With harmonic transition-state theory on rev-vdW-DF2, we obtain for the reaction H2O* → OH* + H* on Si-terminated IrSi(011) (axes b < a < c) precovered with 5.1 OH per nm² (1.57 nm² cell) (remark: this method missed its lab check on clean surfaces' barriers) a log10 of the forward rate constant in s⁻¹ (200 °C) of 3.5, a log10 of the forward rate constant in s⁻¹ (300 °C) of 5.1, a log10 of the forward rate constant in s⁻¹ (400 °C) of 6.3 and a log10 of the reaction probability per collision from the gas (300 °C, if the layer doesn't block it) of -5.4.
With harmonic transition-state theory on optB88-vdW//rev-vdW-DF2, we obtain for the conversion of adsorbed CH<sub>3</sub>CH<sub>2</sub>OH to adsorbed CH<sub>3</sub>CHOH plus adsorbed hydrogen on Ru(0001) covered beforehand by 0.6 p-cymene per nm² (1.59 nm² cell, cymene: p-cymene) (remark: the same calculation in rev-vdW-DF2 missed its lab check on clean surfaces' barriers) a log10 of the forward rate constant in s⁻¹ (200 °C) of 5.7, a log10 of the forward rate constant in s⁻¹ (300 °C) of 6.9, a log10 of the forward rate constant in s⁻¹ (400 °C) of 7.7 and a log10 of the backward rate constant in s⁻¹ (300 °C, per site at unit coverages) of 5.9.
Calculations on the reaction Mo(CH2CHCH2)Cp(CO)2* + O* → MoCp(CO)2* + CH2CH(CH2)O* on Mo(321) precovered with 10.8 O per nm² (1.67 nm² cell) with harmonic transition-state theory on optB88-vdW//rev-vdW-DF2 (remark: the same calculation in rev-vdW-DF2 missed its lab check on clean surfaces' barriers; an adsorbed state may be short-lived; it may split as it lands; the barrier may be far too high, as the path may not begin at the reactant's lowest pose; the surface itself rearranges; the program warned about an electronic state; the layer rearranges into a higher form than its reference, and a lower one may exist; the path's real top is probably higher; only an estimate, as no saddle converged; may be too fast, as any rise to the separated fragments isn't counted; further bonds break past the saddle) yield a log10 of the forward rate constant in s⁻¹ (200 °C, per site at unit coverages) of -35.2, a log10 of the forward rate constant in s⁻¹ (300 °C, per site at unit coverages) of -27.0 and a log10 of the forward rate constant in s⁻¹ (400 °C, per site at unit coverages) of -21.2.
With harmonic transition-state theory on optB88-vdW//rev-vdW-DF2, we obtain for CHCHC* dissociation into CHC* and CH* on the Si/Ti-terminated Ti<sub>5</sub>Si<sub>3</sub>(0001) surface (remark: the same calculation in rev-vdW-DF2 missed its lab check on barriers; the program warned about an electronic state) a log10 of the forward rate constant in s⁻¹ (200 °C) of 0.2, a log10 of the forward rate constant in s⁻¹ (300 °C) of 2.4, a log10 of the forward rate constant in s⁻¹ (400 °C) of 4.0 and a log10 of the backward rate constant in s⁻¹ (300 °C, per site at unit coverages) of -6.3.
With harmonic transition-state theory on rev-vdW-DF2, we obtain for cyclo[C(CHCH<sub>2</sub>)CH(O)CHCHCH]* → cyclo[C(CHCH)CH(O)CHCHCH]* + H* on Rh(100) (remark: this method missed its lab check on barriers) a log10 of the forward rate constant in s⁻¹ (200 °C) of 8.6, a log10 of the forward rate constant in s⁻¹ (300 °C) of 9.4, a log10 of the forward rate constant in s⁻¹ (400 °C) of 9.9 and a log10 of the backward rate constant in s⁻¹ (300 °C, per site at unit coverages) of 8.3.
Calculations on the reaction Al(CH3CH(CH2)CH3)2(Cp)* → Al(CH3CH(CH2)CH3)2* + (Cp)* on Al/Cu-terminated θ-CuAl2(101) with harmonic transition-state theory on r²SCAN+rVV10//rev-vdW-DF2 (remark: the same calculation in rev-vdW-DF2 missed its lab check on barriers; only an estimate, as no saddle converged) yield a log10 of the forward rate constant in s⁻¹ (200 °C) of 9.1, a log10 of the forward rate constant in s⁻¹ (300 °C) of 9.8, a log10 of the forward rate constant in s⁻¹ (400 °C) of 10.2, a log10 of the backward rate constant in s⁻¹ (300 °C, per site at unit coverages) of 6.2 and a log10 of the reaction probability per collision from the gas (300 °C) of 0.0.
With harmonic transition-state theory on RPBE//rev-vdW-DF2, we obtain for I atom transfer from adsorbed AlCl2I to the Al-terminated NiAl(100) surface, leaving AlCl2* a log10 of the forward rate constant in s⁻¹ (200 °C) of 10.9, a log10 of the forward rate constant in s⁻¹ (300 °C) of 11.3, a log10 of the forward rate constant in s⁻¹ (400 °C) of 11.5, a log10 of the backward rate constant in s⁻¹ (300 °C, per site at unit coverages) of 9.2 and a log10 of the reaction probability per collision from the gas (300 °C) of 0.0.
Calculations on the reaction Mo(PF3)4* → Mo(PF3)3* + PF3* on Mo/N-terminated β-Mo2N(001) with harmonic transition-state theory on optB88-vdW//rev-vdW-DF2 (remark: the same calculation in rev-vdW-DF2 missed its lab check on barriers) yield a log10 of the forward rate constant in s⁻¹ (200 °C) of 12.5, a log10 of the forward rate constant in s⁻¹ (300 °C) of 12.6, a log10 of the forward rate constant in s⁻¹ (400 °C) of 12.7 and a log10 of the backward rate constant in s⁻¹ (300 °C, per site at unit coverages) of 10.9.
With harmonic transition-state theory on rev-vdW-DF2, we obtain for the reaction AlHI* → AlI* + H* on Al-terminated D023-ZrAl3(110) (remark: this method missed its lab check on barriers) a log10 of the forward rate constant in s⁻¹ (200 °C) of 10.8, a log10 of the forward rate constant in s⁻¹ (300 °C) of 11.3, a log10 of the forward rate constant in s⁻¹ (400 °C) of 11.6 and a log10 of the backward rate constant in s⁻¹ (300 °C, per site at unit coverages) of 11.7.
With harmonic transition-state theory on optB88-vdW//rev-vdW-DF2, we obtain for the reaction RuCp2* + H* → Ru(Cp)* + CpH* on Al-terminated RuAl(100) precovered with 16.1 H per nm² (1.61 nm² cell) (remark: the same calculation in rev-vdW-DF2 missed its lab check on clean surfaces' barriers; the layer rearranges into a higher form than its reference, and a lower one may exist; DFT didn't follow the whole path; may be too fast, as any rise to the separated fragments isn't counted) a log10 of the forward rate constant in s⁻¹ (200 °C, per site at unit coverages) of -3.2, a log10 of the forward rate constant in s⁻¹ (300 °C, per site at unit coverages) of -0.5 and a log10 of the forward rate constant in s⁻¹ (400 °C, per site at unit coverages) of 1.4.
Calculations on the reaction cyclo[C(CHO)CHCHCHCH]* + O* → cyclo[C(CO)CHCHCHCH]* + OH* on Ir(100) with harmonic transition-state theory on r²SCAN+rVV10//rev-vdW-DF2 (remark: the same calculation in rev-vdW-DF2 missed its lab check on barriers) yield a log10 of the forward rate constant in s⁻¹ (200 °C, per site at unit coverages) of 6.0, a log10 of the forward rate constant in s⁻¹ (300 °C, per site at unit coverages) of 7.1, a log10 of the forward rate constant in s⁻¹ (400 °C, per site at unit coverages) of 8.0 and a log10 of the backward rate constant in s⁻¹ (300 °C, per site at unit coverages) of 4.8.
With harmonic transition-state theory on r²SCAN+rVV10//rev-vdW-DF2, we obtain for Co(CH<sub>2</sub>CHCH<sub>2</sub>)(CO)<sub>3</sub>* → Co(CO)<sub>3</sub>* + CH<sub>2</sub>CHCH<sub>2</sub>* on Cl-precovered, Si-terminated CoSi<sub>2</sub>(111) (8.1 Cl/nm²) (1.49 nm² cell) (remark: the same calculation in rev-vdW-DF2 missed its lab check on clean surfaces' barriers; the surface itself rearranges; a lower path may have been missed; may be too fast, as any rise to the separated fragments isn't counted) a log10 of the forward rate constant in s⁻¹ (200 °C) of -8.8, a log10 of the forward rate constant in s⁻¹ (300 °C) of -4.9, a log10 of the forward rate constant in s⁻¹ (400 °C) of -2.2 and a log10 of the reaction probability per collision from the gas (300 °C, if the layer doesn't block it) of -18.3.
With harmonic transition-state theory on optB88-vdW//rev-vdW-DF2, we obtain for the formation of cyclo[CCCHCHCH]* and CO* from cyclo[C(CO)CCHCHCH]* on the Pt(111) facet (remark: the same calculation in rev-vdW-DF2 missed its lab check on barriers) a log10 of the forward rate constant in s⁻¹ (200 °C) of 4.0, a log10 of the forward rate constant in s⁻¹ (300 °C) of 5.8, a log10 of the forward rate constant in s⁻¹ (400 °C) of 7.0 and a log10 of the backward rate constant in s⁻¹ (300 °C, per site at unit coverages) of 5.3.